At the DFT-LDA level, BaSrZr₂O₆ [No. 44] (remark: doubtful: it includes the strain energy of another functional's geometry) shows an excess enthalpy over a mechanical mixture of Imma SrZrO₃ and Imma BaZrO₃ of 9.975 meV per atom.